Within DFT (r2SCAN), CdSe4Te2Zn5 (P31m) is found to have an electron effective mass of 0.12 m_e. Within hybrid DFT (HSE06), Co4AgSn5 (P4/mmm) (remark: doubtful) is found to have a volume of 19.7 Å³/atom. Within DFT (r2SCAN), C12H4Br4O2 (P21/c) (pressurized to 2 GPa) is found to have a calculated smallest direct gap of 1.093 eV. Within DFT (LDA), Pd2Zn3 (P-3m1) (+1% biaxial strain in the (0001) plane) is found to have a volume of 15.2 Å³/atom.